First-principles data

amorphous indium-gallium oxide (1:5 In:Ga), Ga atom (bonded to 5 O; 2.33 Å from the defect) at interstitial H (charge -1; as a hydroxyl; nearest metals Ga at 2.3 Å, Ga at 2.8 Å, Ga at 2.8 Å, Ga at 2.8 Å and Ga at 3.2 Å)
functional: DFT-r2SCAN
remark: not checked against measurements; a learned potential made the glass; the structure isn't a minimum in HSE06; metals trap two of the electrons, and in HSE06 such forms are almost never as stable as charge +1; without the cell's charged background, about 0.2 eV higher per unit of positive charge; with the core hole its sign may differ
Ga 1s binding energy shift in the initial-state approximation, relative to the Ga mean in the pristine film: 0.39 eV
change in the atom's initial-state Ga 1s binding energy on introducing the defect: 0.10 eV

bare Nb(110), Cl atom (bonded to 3 Nb of the surface) of the adsorbed product of the step MoCl5 → MoCl4* + Cl*, coverage 0.81 per nm²
functional: r2SCAN on r2SCAN+rVV10 geometries
remark: the product may have lower forms
initial-state Bader charge of Cl (no core hole): -0.74 e
Cl Bader charge (core-hole state, incl. hole charge): -0.16 e
core-hole-induced increase in the adsorbate's Bader electron count (overestimates CT): 0.48

amorphous In-Ga-Zn oxide (In:Ga:Zn = 1:4:1), Ga atom (neighbours O at 1.87, 1.88 and 1.90 Å; H at 1.59 Å; nearest metal In at 2.97 Å; 1.54 Å from the defect) at an O vacancy holding one H (charge -1; as H on metal; the missing O was bonded to 3 Ga; nearest metals Ga at 1.5 Å, Ga at 2.1 Å, Ga at 2.4 Å, Ga at 3.7 Å and Ga at 3.8 Å)
functional: DFT-r2SCAN
remark: not checked against measurements; a learned potential made the glass; metals trap two of the electrons, and in HSE06 such forms are almost never as stable as charge +1; without the cell's charged background, about 0.2 eV higher per unit of positive charge; with the core hole its sign may differ
Ga 1s binding energy shift in the initial-state approximation, relative to the Ga mean in the pristine film: 0.07 eV
change in the atom's initial-state Ga 1s binding energy on introducing the defect: 0.19 eV

monoclinic hafnium dioxide, In–Zr complex (In_Hf–Zr_Hf), charge 0, spin 1/2, about C1 symmetry, nucleus: O with 3 Hf at 2.09 to 2.15 Å and 1 O at 2.33 Å, 2.33 Å from the atom with the most spin
functional: DFT-HSE06
isotropic part of the ¹⁷O hyperfine tensor: -46.3 MHz
¹⁷O anisotropic hfi parameter (A∥ − a)/2: -48.7 MHz
¹⁷O quadrupole coupling constant: -4.52 MHz
ηQ: 0.31
Voronoi spin population of the atom: 0.296 electrons
atomic s spin population ρs (PAW sphere): 0.008 electrons

O vacancy with added H near the interface of amorphous SiO2 on β-Ga2O3(-201), 1.0 Å on the β-Ga2O3 side of interface 1
functional: HISS
remark: one site in one model; one charge is only metastable; the passivant doesn't stay bonded at the defect; its depth differs with its charge; the same calculation in HSE06 missed its lab check
(+1/0) charge-state transition level above the valence-band edge of β-Ga2O3: 5.70 eV
(+1/-1) charge-state transition level above the valence-band edge of β-Ga2O3: 5.38 eV

amorphous In-Ga-Zn oxide (In:Ga:Zn = 2:3:1), In atom (with a share of the trapped electrons; neighbours O at 2.08, 2.22, 2.25 and 2.56 Å; nearest metal Ga at 2.68 Å; 5.34 Å from the defect) at interstitial H (charge -1; as a hydroxyl; nearest metals Ga at 2.6 Å, Ga at 2.6 Å, Ga at 2.8 Å, Ga at 3.4 Å and Zn at 3.4 Å)
functional: DFT-r2SCAN
remark: not checked against measurements; a learned potential made the glass; it may ionize in a larger cell; metals trap two of the electrons, and in HSE06 such forms are almost never as stable as charge +1; without the cell's charged background, about 0.2 eV higher per unit of positive charge; with the core hole its sign may differ
In 1s binding energy shift in the initial-state approximation, relative to the In mean in the pristine film: -0.12 eV
change in the atom's initial-state In 1s binding energy on introducing the defect: -0.49 eV

amorphous In-Zn oxide (In:Zn = 5:1), O atom (neighbours In at 2.06 Å (which has 6 O), In at 2.07 Å (6 O), In at 2.20 Å (6 O)), defect-free, quenched sample 3
functional: r2SCAN ΔSCF
remark: not checked against measurements; a learned potential made the glass
ΔBE(O 1s) relative to the O mean in the defect-free film: -0.48 eV

first transition state in the aqueous cleavage of the In-O bond of In(OH)2(H2O)-OGa(OH)2(H2O) (a cluster model of an oxide of In, Ga, Zn or Sn, such as IGZO or ITO) by H3PO4, 3 further explicit waters, etchant at 1 mol/L, a path on which the metal first binds the new group; at this point: In-O forms
functional: ωB97M-V/SMD//B3LYP-D4
Wiberg bond index of the forming In–O bond: 0.19

the aqueous cleavage of the Si-H bond of Si(SiH3)F2-H (a cluster model of silicon) by acid hydrolysis with H3O⁺, 3 further explicit waters, etchant at 1 mol/L, associative path
functional: LC-ωPBE-D3(BJ)/SMD//B3LYP-D4
remark: this method missed its lab check; in ωB97M-V/SMD it lies below a neighboring minimum, so is no barrier from that side; probably too high, as the hydronium must stay beside the bond
G(TS2) − G(separated reactants) for H transfer at 25 °C: 62.8 kJ/mol

β-Si3N4(0001) covered with NH2 (6.0 nm⁻²) and NH (6.0 nm⁻²), band of the umbrella of CH3 bonded to N (4 modes per cell) at the reacting site before the step N-Hf(NH2)(NMe2)2* + NH3 → N-Hf(NH2)2(NMe2)* + HNMe2 (earlier: Hf(NMe2)4 binds at N-H and loses NMe2 as HNMe2, then NH3 replaces the grafted group's NMe2 with NH2, releasing HNMe2), 1.5 nm² supercell
functional: DFT-PBEsol
remark: not checked against measurements
IR band intensity per simulation cell (electric field along the surface normal): 2.3 km/mol

the transition state for diffusion of C into the Sc-terminated ScSi(010) surface, axes c < a < b, 1.7 C atoms/nm², between its most stable site up to 2.15 Å deep and that 2.15 to 4.3 Å deep
functional: rev-vdW-DF2
maximal displacement magnitude among host atoms: 1.23 Å
strain energy in the host matrix: 1.26 eV

Ge–O bond scission in Ge(OH)3-OGe(OH)3, a molecular model of GeO2, via acidic hydrolysis with H3O⁺ in water, 6 extra explicit H2O, [etchant] = 1 M, associative pathway
functional: ωB97M-V/C-PCM//B3LYP-D4
remark: this method missed its lab check; probably too high, as the hydronium must stay beside the bond
Gibbs free energy of the reactant complex relative to the separated reactants at 25 °C: 32.4 kJ/mol
Gibbs free energy change at 25 °C from the separated reactants to transition state 1 (Ge-O bond-forming step): 50.6 kJ/mol
G(first intermediate, adduct) − G(separated reactants) at 25 °C: 45.9 kJ/mol
G(TS2) − G(separated reactants) for H transfer at 25 °C: 54.2 kJ/mol
Gibbs energy ΔG of the 2nd intermediate (addition complex) relative to the infinitely separated reactants at 25 °C: 48.9 kJ/mol
ΔG(separated reactants → H-transfer TS3) at 25 °C: 53.7 kJ/mol